Calculations on Nb3Co2Mg3 (space group #189) with r2SCAN meta-GGA yield a theoretical density of 5.905 g cm⁻³, a nearest-neighbor distance averaged over all atoms of 2.692 Å, a unit-cell parameter a of 7.330 Å, a cell length c of 2.837 Å and a mean distance d_avg of the 12 nearest atoms from the Mg site of 2.943 Å. Calculations on ZrCu2 (space group #63) with MACE-MPA-0 (machine-learned potential) yield an atomic volume of 15.8 Å3/atom. With r²SCAN-L, we obtain for ordered TiNiGe0.5Si0.5 (space group #99) a density of states within about 0.2 eV of the Fermi energy of 0.498 states/eV per atom. With r²SCAN+SOC, we obtain for LuLi5F8 (space group I-4m2) an atomic volume of 9.7 Å3/atom.